First-principles data

compound, space group, case, theory, remark, result
the gas-phase dissociative ionization e⁻ + BCl2(NC4H8) → BCl2⁺ + NC4H8 + 2 e⁻, -, ligand: pyrrolidino, CCSD(T)//ωB97X-D3(BJ), not checked against measurements, thermodynamic energy threshold E_thr at 0 K 12.78 eV
AlSb (space group F-43m) doped with 5.4×10²⁰ cm⁻³ Si occupying 3.12% of the Sb sublattice, -, "non-SOC calculation, ordered array of charge-neutral dopants, undoped r2SCAN+rVV10 cell parameters", DFT-r2SCAN, not checked against measurements, undoped-host L-valley offset EL − Ec 0.229 eV; change from undoped to doped in the band-edge-referenced energy of the L conduction valley 0.000 eV; energy separation of the Γ valley from the lowest conduction band minimum in the undoped crystal 0.626 eV; dopant-induced change in the offset of the zone-center conduction valley from the band edge -0.004 eV
the reaction Rh(CH2CHCHCH2)(Cp)* → Rh(Cp)* + CH2CHCHCH2* on Rh(211) precovered with 7.9 NH per nm², -, 1.78 nm² cell, optB88-vdW//rev-vdW-DF2, the same calculation in rev-vdW-DF2 missed its lab check on clean surfaces' barriers; it binds differently on the clean surface, "ΔΔE_TS (covered − clean, each vs. gas phase) 3.17 eV"
transition state for the gas-phase protolysis reaction Sn(CH3O)2Cl2 + CH3OH → Sn(CH3O)3Cl + HCl, -, on the S = 0 spin surface, ωB97X-D3(BJ), -, abs(ν_imag) 255 cm^-1; net charge of the first reactant fragment from Hirshfeld population analysis -0.05 e
β-Ga2O3, C2/m, "Na_Ga, octahedral Ga position, charge q = 0, defect density 1e20 cm⁻³", r2SCAN + T-matrix and Boltzmann transport, "this method missed its lab check; rough, as an atom is too loosely held to be harmonic", mean phonon-defect scattering rate τ⁻¹ at 1.5 THz from the force-constant perturbation VK alone 27 ns⁻¹; mean phonon-defect scattering rate τ⁻¹ at 2 THz from the force-constant perturbation VK alone 37 ns⁻¹; mean phonon-defect scattering rate τ⁻¹ at 3 THz from the force-constant perturbation VK alone 140 ns⁻¹; mean phonon-defect scattering rate τ⁻¹ at 4 THz from the force-constant perturbation VK alone 130 ns⁻¹; mean phonon-defect scattering rate τ⁻¹ at 6 THz from the force-constant perturbation VK alone 130 ns⁻¹
the reaction CH3NHCCH* → CH3NCCH* + H* on Al/Cu-terminated θ-CuAl2(101), -, -, RPBE//rev-vdW-DF2, the surface itself rearranges, "ETS − EIS, with the adsorbed reactant as initial state 1.58 eV; ETS relative to the gas-phase reactant -0.28 eV"
α-quartz GeO2, P3121, "P on Ge's site next to a vacancy of Ge, charge -1, C1 symmetry", HSE06 at r2SCAN's lattice, further local modes may be missing, shortest P–O bond length at the defect 1.459 angstrom; O–O bond length at the defect 1.438 angstrom
amorphous In-Ga-Zn oxide (In:Ga:Zn = 1:1:4), -, "Zn atom (with a share of the trapped electrons; neighbours O at 1.94 and 2.06 Å; nearest metal Zn at 2.50 Å; 1.07 Å from the defect) at an O vacancy with one H 2.9 Å away (charge -1; as H on metal; the missing O was bonded to 4 Zn; the metals nearest to the vacant site are Zn at 1.1 Å, Zn at 1.6 Å, Zn at 2.2 Å, Zn at 3.2 Å and Zn at 3.3 Å)", DFT-r2SCAN, "such values missed their lab check; a learned potential made the glass; metals trap two of the electrons, and in HSE06 such forms are almost never as stable as charge +1; includes a lasting rearrangement of the glass", nuclear quadrupole coupling constant C_Q of ⁶⁷Zn 39.7 MHz; asymmetry parameter of the nuclear quadrupole interaction 0.68
(0001) face of beta-Si3N4 carrying 6.0 NH2 sites and 6.0 NH sites per nm², -, "band of the N-H stretch of weakly hydrogen-bonded NH bonded to Hf and Si (one mode per cell) at the reacting site after the step N-Hf(NH2)(NEtMe)2* + NH3 → N-Hf(NH2)2(NEtMe)* + HNEtMe (earlier: Hf(NEtMe)4 binds at N-H and loses NEtMe as HNEtMe, then NH3 replaces the grafted group's NEtMe with NH2, releasing HNEtMe), A_cell = 1.5 nm²", rev-vdW-DF2, not checked against measurements; the product may have lower forms, absolute IR intensity A per cell (E-field perpendicular to the surface) 2.8 km/mol
Ga3≡As• dangling bond near the HfO2/GaAs(110) interface, -, "1.2 Å into the GaAs from interface 2, the lower (110) face of GaAs against HfO2, total charge 0, reaction: As• + NH3 → As-NH2 + H", r2SCAN + harmonic transition-state theory, "one path at one site in one model; the released atom ends up bonded, not free; more than one step, with one saddle converged; only H's modes are counted, with one too many at the saddle; no tunnelling; not checked against measurements", "kf,H/kf,D at 125 °C 3.0; kf,H/kf,D at 400 °C 1.7; H/D KIE for the reverse step at 125 °C 0.9; H/D KIE for the reverse step at 400 °C 0.9"
bare (1-102) surface of α-Al2O3, -, "ordered monolayer of the carboxylic acid C5H10O2 (R-COOH → RCOO* + H*, R = butyl, H* on a surface anion), packing density 4.11 molecules/nm², 1 per supercell", BEEF-vdW on rev-vdW-DF2 geometries, not checked against measurements, reaction energy per molecule relative to the uncoated surface and gas-phase molecules (negative = favorable) -2.87 eV
"initially bare amorphous InGaZnO4, then modified (O replaced by 2 F: 0.9 per nm²)", -, "recoil ejection of GaF from the surface, kick along the outward normal to the group GaF as a whole with ligands that it shared with its neighbours, which has 3 Ga-O, 1 Ga-F and 1 F-In bonds to the surface and whose Ga lies 1.48 Å below the highest atom, 1.16 nm² cell at 0 K, one trajectory after a recoil of 17.18 eV, the departing fragment being the kicked atoms with any ligands that hung on them, less any that have broken away", r2SCAN molecular dynamics, a learned potential made the glass, inward force on the departing fragment at 8.75 fs 4.38 eV/Å; inward force on the departing fragment at 18.06 fs 4.29 eV/Å; inward force on the departing fragment at 27.95 fs 4.80 eV/Å; inward force on the departing fragment at 39.19 fs 5.11 eV/Å; inward force on the departing fragment at 51 fs 5.18 eV/Å; inward force on the departing fragment at 65.31 fs 2.10 eV/Å
amorphous phase of In-Ga-Zn-O with 1:4:1 cation stoichiometry, -, "Zn atom (neighbours O at 1.91, 1.96 and 2.04 Å; H at 1.72 Å; nearest metal Zn at 2.76 Å; 1.72 Å from the defect) at an O vacancy holding two H (charge 0; as two H on metals; the missing O was bonded to 1 In, 1 Ga and 2 Zn; nearest metals Zn at 1.9 Å, Zn at 2.0 Å, In at 2.2 Å, Ga at 2.3 Å and Ga at 3.6 Å)", LAK ΔSCF on r2SCAN geometries, not checked against measurements; a learned potential made the glass; includes a lasting rearrangement of the glass, XPS chemical shift ΔEb of the Zn 2p level relative to its mean in the defect-free film 0.55 eV
Si–N bond-breaking reaction of SiH(OH)2-NHSiH3 (a cluster representing silicon nitride) with HF and H3PO4 in water, -, "3 additional explicit water molecules, 1 M preassociated etchant, associative pathway", LC-ωPBE-D3(BJ)/SMD//B3LYP-D4, this method missed its lab check; ωB97M-V's Si-N barriers are far below those from measured etch rates, largest free energy barrier at 25 °C measured from the reactants or any preceding minimum 38.4 kJ/mol; log10 of the pseudo-first-order Eyring rate constant per bond in s⁻¹ at 25 °C and 1 mol/L preassociated etchant 6.1
reaction Ru(EtCp)(dmpd)* → Ru(EtCp)* + dmpd* on Ru(10-15) precovered with 1.2 dmpd per nm², -, "1.69 nm² cell, dmpd: 2,4-dimethylpentadienyl", RPBE//rev-vdW-DF2, "the reactant is unbound in this method, so this means little", "ETS − EIS, with the adsorbed reactant as initial state 0.19 eV"
amorphous phase of In-Ga-Zn-O with 4:1:1 cation stoichiometry, -, "O atom (bonded to 2 In and 1 Ga; 2.48 Å from the defect) at an O vacancy (charge +2; the missing O was bonded to 2 In and 1 Ga; nearest metals Ga at 2.2 Å, In at 2.3 Å, In at 2.4 Å, Zn at 3.0 Å and In at 3.0 Å)", HSE06 on r2SCAN geometries, such values missed their lab check; a learned potential made the glass; includes a lasting rearrangement of the glass, ¹⁷O quadrupole coupling C_Q (eQV_zz/h) 5.16 MHz
amorphous ternary oxide containing gallium and zinc in a mole ratio of 2 to 1, -, "Ga atom (bonded to 4 O; 2.19 Å from the defect) at an O vacancy (charge 0; the missing O was bonded to 3 Ga; nearest metals Ga at 1.5 Å, Ga at 1.9 Å, Ga at 2.2 Å, Ga at 3.1 Å and Zn at 3.4 Å)", DFT-r2SCAN, not checked against measurements; a learned potential made the glass; includes a lasting rearrangement of the glass; with the core hole its sign may differ, Ga 1s BE shift (initial state only) vs. mean Ga BE of the defect-free film 0.57 eV; initial-state Ga 1s core-level shift (CLS) from the same atom's binding energy in the pristine structure -0.05 eV
an extra W atom in amorphous LaAlO3, -, "charge +5, Fermi level at mid-gap, mean over cells' lowest sites", r2SCAN+rVV10 on r2SCAN geometries, not checked against measurements; a learned potential made the glass, formation energy in the W-rich limit (bulk W reference) 1.54 eV; solution energy referenced to the isolated W atom -6.82 eV
gas-phase formation of a rearranged O2CH⁺ ion via e⁻ + Co(O2CH)2 → Co(O2CH) + O2CH⁺ + 2e⁻, -, -, CCSD(T)//ωB97X-D3(BJ), not checked against measurements, thermodynamic energy threshold E_thr at 0 K 12.62 eV
(101) surface of α-cristobalite SiO2 with 4.9 chlorine atoms per square nanometer, -, "etch step (*O)SiCl3 + HCl(g) → *OH + SiCl4(g) (HCl breaking the last Si-O back bond; once the site has reacted with 2 HCl), 1.63 nm² slab model", HSE06-D3(BJ)//r2SCAN+rVV10, not checked against measurements, "reactant adsorption energy (negative if bound) -0.23 eV; ΔE_rxn with reactants and products at infinite separation 0.54 eV; energy of reaction for the most favourable site examined, with reactants and products at infinite separation 0.44 eV; E(adsorbed products) − E(separated reactants) 0.04 eV; E_des of the gaseous product 0.50 eV"
amorphous ternary oxide containing indium and zinc in a mole ratio of 2 to 1, -, "In atom (bonded to 4 O; 3.82 Å from the defect) at an O vacancy with one H 2.7 Å away (charge -1; as H on metal; the missing O was bonded to 3 In and 1 Zn; the metals nearest to the vacant site are In at 1.5 Å, In at 2.1 Å, Zn at 2.2 Å, In at 2.4 Å and In at 3.7 Å)", HSE06 on r2SCAN geometries, "such values missed their lab check, which had only other elements; a learned potential made the glass; it may ionize in a larger cell; metals trap two of the electrons, and in HSE06 such forms are almost never as stable as charge +1; the sign means little, as η is near 1", ¹¹⁵In NMR quadrupolar coupling parameter C_Q -262 MHz
Si–N bond rupture upon HF attack on the silicon nitride model compound SiF3-NHSiH3 in aqueous media, -, "explicit solvation by 6 further H2O, 1 mol dm⁻³ etchant, by an associative mechanism", ωB97M-V/SMD//B3LYP-D4, this method missed its lab check, "ΔGRC relative to isolated reactants (T = 25 °C) 34.3 kJ/mol; G(TS1) − G(separated reactants) for Si–F bond formation with H transfer at 25 °C 36.3 kJ/mol; ΔG(INT1, adduct) at 25 °C relative to separated reactants -13.0 kJ/mol; Gibbs free energy of the second transition state (H transfer) relative to the separated reactants at 25 °C -1.4 kJ/mol; ΔG(IM2) relative to isolated reactants (adduct, T = 25 °C) -22.6 kJ/mol; G(TS3, Si-O forming) − G(separated reactants) at 25 °C -3.7 kJ/mol"
"EtCOOH adsorbed on Si(111), with one H on each top Si atom", -, "molecular adsorption, coverage 0.87 nm⁻²", r2SCAN+rVV10, not checked against measurements, ΔE_ads (negative means binding) -0.27 eV
ZrN, Fm-3m, "Bi migration by the vacancy mechanism, on Zr's site, paired with a vacancy of Zr", optB86b-vdW on r2SCAN geometries, not checked against measurements; activation energies built on it missed their lab check, "migration energy for three-dimensional diffusion 4.29 eV; E_saddle,max (solute hops) − E_min (solute–vacancy pair) 2.10 eV"